DFT results

crystal	space group	theory	result
MnZn13	C2/m	r²SCAN	Mn-3d N(EF) per eV per Mn atom 0.82; Zn-3d N(EF) per eV per Zn atom 0.006
LaCu2Ga	R-3m	r²SCAN	heat of formation -0.4 eV per atom
AgCu2GeS4	I-42m	r²SCAN	bulk modulus K 78 GPa
HfPt2Zn2	Fddd	r²SCAN	imaginary part of the interband dielectric function at 0.5 eV 13; imaginary part of the interband dielectric function at 0.75 eV 26; imaginary part of the interband dielectric function at 1 eV 39; imaginary part of the interband dielectric function at 1.25 eV 29; imaginary part of the interband dielectric function at 1.5 eV 29; imaginary part of the interband dielectric function at 2 eV 24
C2H11N2O4P	P21/c	r2SCAN+rVV10	first-neighbor distance r(H–O) 1.00 Å; first-neighbor distance r(H–N) 1.04 Å; first-neighbor distance r(C–H) 1.09 Å; first-neighbor distance r(P–O) 1.52 Å
CrMn2B4	Immm	r²SCAN	volume-normalized absorption cross section of a small nanosphere in water (400–700 nm) 14 μm²/μm³; volume-normalized absorption cross section of a small nanosphere in water (700–1350 nm) 4.9 μm²/μm³
Mn2Ni	Pnma	r²SCAN	resistivity × MFP, worst axis 43.3 ×10⁻¹⁶ Ω m²
Ti4MnCo5	P4/mmm	r²SCAN	shear modulus μ 93.2 GPa; modulus of elasticity in tension 234 GPa; Poisson's ratio 0.26; ρ 6.88 g/cm3; inverse volume compressibility 161 GPa; universal anisotropic index 0.04
SrHgGeS4	Ama2	r2SCAN+rVV10	V/N 24 Å3/atom
Zr2Pd2Ga3	C2/m	r²SCAN	imaginary part of the interband dielectric function at 0.5 eV 45; imaginary part of the interband dielectric function at 0.75 eV 36; imaginary part of the interband dielectric function at 1 eV 34; imaginary part of the interband dielectric function at 1.25 eV 32; imaginary part of the interband dielectric function at 1.5 eV 31; imaginary part of the interband dielectric function at 2 eV 26
Fr2RaAm2O7	I4/mmm	r²SCAN	V/N 19 Å3/atom
HfPtAu	P4/nmm	r²SCAN	volume-normalized absorption cross section of a small nanosphere in water (400–700 nm) 7.9 μm²/μm³; volume-normalized absorption cross section of a small nanosphere in water (700–1350 nm) 7.5 μm²/μm³
Mg2Pd8Sb	C2/m	r²SCAN	heat of formation -0.5 eV per atom
SnMo(PO4)2	C2/m	r2SCAN+U	effective mass of electrons 11.00 m₀
Ba2Ge2Bi	P4/mbm	r2SCAN+rVV10	imaginary part of the interband dielectric function at 3 eV 8.8; imaginary part of the interband dielectric function at 5 eV 5.9
Mg14CrCu	P-6m2	r²SCAN	3d-projected electron count per Cr site in the occupied bands 5.2; occupied Cr 3d band centre relative to EF -1.97 eV; 3d-projected electron count per Cu site in the occupied bands 9.9; occupied Cu 3d band centre relative to EF -2.84 eV